Calculated properties

LDA predicts that a Cl atom occupying a S lattice site (site 6 of 7) in MgCd2Zn4S7 in Cm, No. 8 (1 of 14 replaced) (remark: doubtful: it includes the strain energy of another functional's geometry) has a substitutional energy of 1.1 eV. SevenNet-0 (machine-learned potential) predicts that a Ge atom occupying an In lattice site (8-fold site) in Sr3Mg2In9 in C2/m, No. 12 (1 of 18 replaced) has a substitutional energy of 0.1 eV. GGA-PBEsol gives a Sr atom occupying a La lattice site in La2AuIn8 in P4/mmm, No. 123 (1 of 8 replaced) a substitutional energy of 0.7 eV. GGA-PBEsol predicts that a Rh atom occupying a Ti lattice site in Sn2TiO4 in P42/mbc, No. 135 (1 of 4 replaced) has a substitutional energy of 7.0 eV. GGA-PBEsol predicts that Bi substituting for Se (site 3 of 4) in CsTi5Se8 in C2/m (1 in 16) has a substitutional energy of 2.5 eV. r²SCAN predicts that a Sn atom occupying a Mg lattice site (site 2 of 3) in Mg5Sb in Cmmm, No. 65 (1 of 30 replaced) has a substitutional energy of -0.1 eV. r²SCAN predicts that a Mg atom occupying an In lattice site in AuCu4In in F-43m, No. 216 (1 of 4 replaced) has a substitutional energy of -0.7 eV. r2SCAN+D3(BJ)-ATM gives Te substituting for Br in LiBr in F-43m (1 in 27) (remark: doubtful: the run may have ended in a false, metastable or unconverged electronic or spin state) a substitutional energy of 3.7 eV. GGA-PBEsol predicts that a Ga atom occupying a B lattice site in SrB2PtO6 in R-3, No. 148 (1 of 8 replaced) has a substitutional energy of 2.5 eV. r2SCAN+D3(BJ) predicts that a Cd atom occupying an Au lattice site in Mg2AuAg in Fm-3m, No. 225 (1 of 16 replaced) (remark: doubtful) has a substitutional energy of 1.2 eV. PET-MAD-S 1.6 (machine-learned potential) predicts that a W atom occupying a vanadium lattice site in Cu3Au-type VIr3 (1 of 8 replaced) has a substitutional energy of 0.7 eV. GGA-PBEsol gives a Nb atom occupying a Ta lattice site in ScTa2Fe9 in C2/m, No. 12 (1 of 6 replaced) a substitutional energy of 0.2 eV. r²SCAN predicts that a Sc atom occupying a Ti lattice site in TiPtCu4 in F-43m, No. 216 (1 of 4 replaced) has a substitutional energy of -0.7 eV. HSE06+D3(BJ) predicts that a Sb atom occupying a Mo lattice site in W2TiMoS8 in P3m1, No. 156 (1 of 4 replaced) (remark: doubtful: it includes the strain energy of another functional's geometry) has a substitutional energy of 5.8 eV. SevenNet-0 (machine-learned potential) gives a Hg atom occupying an Al lattice site in MgZrRhAl in F-43m, No. 216 (1 of 8 replaced) a substitutional energy of 1.0 eV. r²SCAN predicts that a Ni atom occupying an Al lattice site in magnesium aluminate in Cmcm, No. 63 (1 of 20 replaced) has a substitutional energy of 5.7 eV.